Computed values

* surface reaction BH$_{3}$_ads → BH$_{2}$_ads + H_ads on Rh(211) with 5.6 × 10¹⁴ cm⁻² of preadsorbed Cl, 1.07 nm² cell: r2SCAN+rVV10//rev-vdW-DF2 (remark: the same calculation in rev-vdW-DF2 missed its lab check on clean surfaces' barriers; the slab's lower magnetic state isn't used) forward barrier E$_{a}$,fwd, referenced to the adsorbed reactant 0.23 eV, reverse activation energy relative to the separately adsorbed products 0.69 eV, change in apparent activation energy relative to the clean surface, both measured from the gas phase 0.71 eV
* decomposition of adsorbed CCF to adsorbed CF and adsorbed atomic carbon on the Ir(100) surface: rev-vdW-DF2 (remark: this method missed its lab check) forward barrier E$_{a}$,fwd, referenced to the adsorbed reactant 0.99 eV
* the reaction Ru(dmbd)(CO)3* → Ru(CH3C(CH)C(CH2)CH3)(CO)3* + H* on Ru(10-15) precovered with 1.2 dmbd per nm², 1.69 nm² cell, dmbd: 2,3-dimethylbutadiene: rev-vdW-DF2 (remark: this method missed its lab check on clean surfaces' barriers; an adsorbed state may be short-lived) forward barrier E$_{a}$,fwd, referenced to the adsorbed reactant 0.58 eV
* SiHF$_{3}$* dissociation to SiF$_{3}$* + H* on the CoSi$_{2}$(110) surface exposing both Co and Si: r2SCAN+rVV10//rev-vdW-DF2 (remark: the same calculation in rev-vdW-DF2 missed its lab check; it probably has a faster way to split) forward barrier E$_{a}$,fwd, referenced to the adsorbed reactant 0.53 eV, apparent activation energy relative to the gas-phase reactant 0.24 eV
* the reaction (CH3)3CNH2* → (CH3)3CNH* + H* on Mo(110) precovered with 1.7 PhEt per nm², 1.75 nm² cell, PhEt: ethylbenzene: rev-vdW-DF2 (remark: this method missed its lab check on clean surfaces' barriers; the barrier may be too high, as the path starts above the reactants' lowest state; the layer rearranges into a higher form than its reference, and a lower one may exist; the search may have missed a lower arrangement of the layer) forward barrier E$_{a}$,fwd, referenced to the adsorbed reactant 0.92 eV
* the reaction Cu(Me-amd)* → Cu(CH3NC(CH2)NCH3)* + H* on Al/Cu-terminated θ-CuAl2(101), Me-amd: N,N'-dimethylacetamidinate: r2SCAN+rVV10//rev-vdW-DF2 (remark: the same calculation in rev-vdW-DF2 missed its lab check) forward barrier E$_{a}$,fwd, referenced to the adsorbed reactant 1.56 eV, apparent activation energy relative to the gas-phase reactant -3.90 eV
* the reaction Al(CH3CH(CH2)CH3)* → Al* + CH3CH(CH2)CH3* on Al-terminated NiAl(100): rev-vdW-DF2 (remark: this method missed its lab check; the barrier may be too low, as DFT didn't follow the whole path) forward barrier E$_{a}$,fwd, referenced to the adsorbed reactant 0.68 eV